Simulation summary

Task: estimate the r2SCAN result for Sn3N4 [P31c].
Answer: volume 16.9 Å³ per atom

Task: estimate the r2SCAN result for HfTi2TaO8 [Pm].
Answer: volume 11.4 Å³ per atom

Q: What does optB88-vdW give for GaSb [I-4m2, #119] (at 1 GPa)?
A: The volume is 24.9 Å³ per atom.

Task: estimate the SevenNet-l3i5 (machine-learned potential) result for PrSmO₃ [P3m1, #156].
Answer: volume 15.6 Å³ per atom

Task: estimate the PET-OMat-S (machine-learned potential) result for CoPt₃Ni₂Cu₆ [Pmm2, #25] (+2.4% biaxial strain in the (100) plane).
Answer: volume 13.0 Å³ per atom

Q: What does PET-MAD-S 1.6 (machine-learned potential) give for Zn₂AsBr [P3m1, #156] (+1.5% biaxial strain in the (11-20) plane)?
A: The volume is 26.2 Å³ per atom.

Task: estimate the PET-MAD-S 1.6 (machine-learned potential) result for Li₂Au [I4/mcm, #140].
Answer: volume 17.6 Å³ per atom

Task: estimate the PBE result for TiWSi₄ [Amm2, #38].
Answer: volume 14.2 Å³ per atom